Simulation summary

Calculations on tetragonal double perovskite Ba2HoTaO6 with hybrid DFT (HSE06) (remark: 4f levels left out) yield a theoretical energy gap of 5.05 eV.
With hybrid DFT (HSE06), we obtain for Aurivillius-phase Bi2W2O9 in Pbcn a theoretical energy gap of 3.47 eV. When Bi2W2O9 (aurivillius-like) is measured, the band gap is 3.0 eV.
With hybrid DFT (HSE06), we obtain for Sc2SnTe4 in C2/m a theoretical energy gap of 0.38 eV.
Calculations on ZnAlAsS in R3m with DD-r2SCANH with spin-orbit coupling yield a theoretical energy gap of 2.57 eV.
Calculations on TiNb3O6 in R-3 with hybrid DFT (HSE06) yield a theoretical energy gap of 1.39 eV.
With an optimally tuned hybrid with spin-orbit coupling, we obtain for ZnAlON in Pmc21 a theoretical energy gap of 4.17 eV.
Calculations on CdZn2Te3 in Imm2 with hybrid DFT (HSE06) yield a theoretical energy gap of 1.90 eV.
With G0W0 with spin-orbit coupling, we obtain for InVO4-I a theoretical energy gap of 5.42 eV.
Calculations on Cs2SnSe3 in C2/m with r2SCAN+rVV10 yield a theoretical energy gap of 2.21 eV.
With HSEsol, we obtain for CuV2O6 in P-1 a theoretical energy gap of 3.37 eV.
Calculations on CuAuS in Cmme with HSEsol yield a theoretical energy gap of 2.48 eV.
Calculations on Y3AlS6 in Cmc21 with hybrid DFT (HSE06) yield a theoretical energy gap of 3.22 eV.
Calculations on Ga4SnSb2Se in I-4 with hybrid DFT (HSE06) yield a theoretical energy gap of 0.44 eV.
With hybrid DFT (HSE06), we obtain for ordered Mg0.6Hg0.4Se in Imm2 a theoretical energy gap of 1.82 eV.
With G0W0 with spin-orbit coupling, we obtain for Pb2ZrTiO6 in P4mm a theoretical energy gap of 3.60 eV.
With an optimally tuned hybrid with spin-orbit coupling, we obtain for BaCuSiTe3 in Pc a theoretical energy gap of 2.45 eV. In the lab, BaCuSiTe3 (monoclinic) shows a band gap of 1.65 eV.
With hybrid DFT (HSE06), we obtain for MgMnTi2O6 in R3 a theoretical energy gap of 3.40 eV.
With r2SCAN+rVV10, we obtain for Sr2P2Se6 in P21/c a theoretical energy gap of 2.56 eV.
Calculations on ilmenite-type LiAsO3 in R-3 with HSE06+D3 yield a theoretical energy gap of 6.26 eV.
Calculations on CdMnGa4S8 in P-4 with r2SCAN+rVV10 yield a theoretical energy gap of 2.52 eV.
With hybrid DFT (HSE06), we obtain for LiBeAs in P4/nmm a theoretical energy gap of 1.58 eV.
With hybrid DFT (HSE06), we obtain for La6MoO12 in R-3 a theoretical energy gap of 3.92 eV.
Calculations on Re7Ni9 in I4/mmm with DFT (r2SCAN) yield a theoretical energy gap of 0.00 eV.
Calculations on Ca2HfO4 in Pbam with DD-r2SCANH with spin-orbit coupling yield a theoretical energy gap of 6.69 eV.